Computed values

1. rhombohedral Cs4ScTe8Y3 in R-3m: r2SCAN+rVV10 occupied Te 5s band center relative to the valence band maximum -10.26 eV, number of electrons in occupied 5p states per Te atom 4.9, occupied Te 5p band center relative to the valence band maximum -1.71 eV
2. monoclinic InLiSTe in Cc: r2SCAN+rVV10 occupied Te 5p band center relative to the valence band maximum -1.53 eV, number of electrons in occupied 3p states per S atom 4.9, occupied S 3p band center relative to the valence band maximum -2.41 eV
3. orthorhombic Te4Y2Zn in Pnma: r2SCAN+rVV10 occupied Te 5p band center relative to the valence band maximum -2.02 eV
4. cubic Fr2AgCmCl6 in Fm-3m: r2SCAN+rVV10 occupied Cl 3p band center relative to the valence band maximum -2.51 eV
5. tetragonal As2BaGe2 in P4_2mc: r2SCAN+rVV10 occupied As 4s band center relative to the valence band maximum -10.55 eV, number of electrons in occupied 4p states per As atom 4.0, occupied As 4p band center relative to the valence band maximum -2.58 eV
6. Janus SSeSn in P3m1: r2SCAN+rVV10 occupied S 3p band center relative to the valence band maximum -2.22 eV
7. monoclinic Br6In3RbTl2 in C2/m: r2SCAN+rVV10 occupied In 5s band center relative to the valence band maximum -2.58 eV, number of electrons in occupied 5p states per In atom 0.8, number of electrons in occupied 4p states per Br atom 5.4, occupied Br 4p band center relative to the valence band maximum -2.51 eV
8. monoclinic AuLaS3Sr in P2_1/m: r2SCAN+rVV10 occupied S 3p band center relative to the valence band maximum -2.71 eV
9. orthorhombic AuGdSeSrTe2 in Cmcm: r2SCAN+rVV10 occupied Te 5s band center relative to the valence band maximum -11.09 eV, number of electrons in occupied 5p states per Te atom 4.8, occupied Te 5p band center relative to the valence band maximum -2.48 eV, number of electrons in occupied 4p states per Se atom 4.9, occupied Se 4p band center relative to the valence band maximum -3.28 eV
10. orthorhombic AgCeKS3 in Cmcm: r2SCAN+rVV10 occupied Ce 4f band center relative to the valence band maximum -0.68 eV, number of electrons in occupied 3p states per S atom 4.7, occupied S 3p band center relative to the valence band maximum -1.78 eV
11. orthorhombic Au2CaGeSe4 in I222: r2SCAN+rVV10 occupied Se 4p band center relative to the valence band maximum -3.02 eV
12. monoclinic Ag2CdSSe3Si in Cm: r2SCAN+rVV10 occupied Se 4p band center relative to the valence band maximum -3.00 eV, number of electrons in occupied 3p states per S atom 4.9, occupied S 3p band center relative to the valence band maximum -3.57 eV
13. KSn2Br5 in I4/mcm: r2SCAN+rVV10 occupied Br 4p band center relative to the valence band maximum -1.96 eV
14. ZrTeS2 in P21/m: r2SCAN+rVV10 occupied S 3p band center relative to the valence band maximum -3.53 eV
15. monoclinic CeMnNa2Se4 in P2/m: DFT (r2SCAN) occupied Se 4p band center relative to the valence band maximum -2.21 eV
16. Rb2NaInP2 in Ibam: r2SCAN+rVV10 occupied P 3p band center relative to the valence band maximum -1.26 eV
17. Cs2GeSe4 in C2/m: r2SCAN+rVV10 occupied Se 4p band center relative to the valence band maximum -1.91 eV
18. La2YScS6 in P21/c: DFT (r2SCAN) occupied S 3p band center relative to the valence band maximum -1.88 eV
19. CsNaNpCl6 in P-31c: r2SCAN+U occupied Cl 3p band center relative to the valence band maximum -1.41 eV
20. KLaHgBr6 in P-31c: r2SCAN+rVV10 occupied Hg 5d band center relative to the valence band maximum -5.18 eV, number of electrons in occupied 4p states per Br atom 5.5, occupied Br 4p band center relative to the valence band maximum -1.09 eV
21. monoclinic silver chromium thiophosphate (AgCrP2S6) in P2/c: r2SCAN+rVV10 occupied S 3p band center relative to the valence band maximum -3.14 eV
22. Rb2LiInBi2 in Ibam: r2SCAN+rVV10 occupied Bi 6s band center relative to the valence band maximum -10.31 eV, number of electrons in occupied 6p states per Bi atom 4.1, occupied Bi 6p band center relative to the valence band maximum -1.52 eV
23. orthorhombic CsLiPaSe3 in Cmcm: r2SCAN+rVV10 occupied Se 4p band center relative to the valence band maximum -2.93 eV
24. monoclinic CuLaTe2 in P2/m: r2SCAN+rVV10 occupied Te 5s band center relative to the valence band maximum -10.89 eV, number of electrons in occupied 5p states per Te atom 4.6, occupied Te 5p band center relative to the valence band maximum -2.48 eV
25. orthorhombic ordered GeSe0.75S0.25 in Pmn2_1: DFT (r2SCAN) occupied S 3p band center relative to the valence band maximum -3.64 eV
26. MgMnGa4Se8 in C2: r2SCAN+rVV10 occupied Se 4p band center relative to the valence band maximum -2.27 eV
27. monoclinic ordered Rb0.75Li0.25TlBr2 in C2/m: r2SCAN+rVV10 occupied Br 4p band center relative to the valence band maximum -1.46 eV
28. monoclinic BeCsS4U in P2_1/m: r2SCAN+rVV10 occupied S 3p band center relative to the valence band maximum -2.37 eV
29. trigonal Ca2Cl9Rb3Sn in P-3m1: r2SCAN+rVV10 occupied Cl 3p band center relative to the valence band maximum -2.52 eV
30. Ba3YbInS6 in R-3c: r2SCAN+rVV10 occupied In 5s band center relative to the valence band maximum -6.06 eV, number of electrons in occupied 5p states per In atom 1.7, number of electrons in occupied 3p states per S atom 5.1, occupied S 3p band center relative to the valence band maximum -1.46 eV
31. GeSeBr2 in Pnna: r2SCAN+rVV10 occupied Br 4p band center relative to the valence band maximum -2.04 eV
32. triclinic Cl6HfTe4 in P-1: r2SCAN+rVV10 occupied Cl 3p band center relative to the valence band maximum -2.13 eV